Q: What does PBEsol give for cubic Li6VBr2Cl6 in Fm-3m, cubic (remark: doubtful: it includes the strain energy of another functional's geometry)?
A: The ΔH_mix relative to Li6VCl8 (Fm-3m) and Li6VBr8 (Fm-3m) is 12.34 meV per atom.